According to r²SCAN+rVV10, an N atom (bonded to 2 C and Ta, and to Hf of the surface) of intact adsorbed Ta(NMe2)5 on a-HfO2 (6.7 OH/nm²) (surface coverage 0.84 nm⁻²) (remark: one small patch, and a learned potential made the glass; a bond of the surface opens) has a smallest bonded N–C distance of 1.47 Å, a d_max(N–C) of 1.48 Å, a r(N-Ta) of 2.34 Å, a N–Hf bond length to the surface of 2.41 Å and a z − z(top heavy atom of the adsorbate-free surface) of 0.9 Å.

At the r²SCAN+rVV10 level, an N atom (in C6H17N3Zr; bonded to 2 C and Zr; accepting an H bond from O) of the adsorbed product of the step O-Zr(NMe2)3* + O → O-Zr(NMe2)2(NMeCH2)* + OH (earlier: Zr(NMe2)4 binds at O-H and loses NMe2 as HNMe2) on α-cristobalite SiO2(101) slab with single (Q3) silanols at a coverage of 4.9 nm⁻² (surface coverage 0.61 nm⁻²) (remark: the product may have lower forms) shows a smallest bonded N–C distance of 1.37 Å, a d_max(N–C) of 1.46 Å, a r(N-Zr) of 2.23 Å, a H···A hydrogen-bond length (accepted from O) of 1.74 Å and a z − z(top heavy atom of the adsorbate-free surface) of 1.6 Å.

At the r²SCAN+rVV10 level, an N atom (in C4H13N2OSn; bonded to 2 C and Sn) of the adsorbed product of the step O-Sn(NMe2)3* + H2O → O-Sn(NMe2)2(OH)* + HNMe2 (earlier: Sn(NMe2)4 binds at O-H and loses NMe2 as HNMe2) on a-InGaZnO4 (6.9 OH/nm²) (surface coverage 0.86 nm⁻²) (remark: one small patch, and a learned potential made the glass; the surface is metastable, as it has a lower form; the product may have lower forms) shows a smallest bonded N–C distance of 1.45 Å, a d_max(N–C) of 1.46 Å, a r(N-Sn) of 2.05 Å and a z − z(top heavy atom of the adsorbate-free surface) of 2.3 Å.

At the r²SCAN+rVV10 level, an N atom (in C8H24N4Ta; bonded to 2 C and Ta, and to Si of the surface) of reacted Ta(NMe2)5 (split into C8H24N4Ta (on Ni and Si) and C2H6N (on Ni and Si)) on clean NiSi(010) (Pnma setting, b the shortest axis) (surface coverage 0.44 nm⁻²) (remark: the thin slab distorts; the surface is metastable, as it has a lower form; other products may be lower) shows a smallest bonded N–C distance of 1.47 Å, a d_max(N–C) of 1.49 Å, a r(N-Ta) of 2.18 Å, a N–Si bond length to the surface of 1.91 Å and a z − z(top heavy atom of the adsorbate-free surface) of 1.9 Å.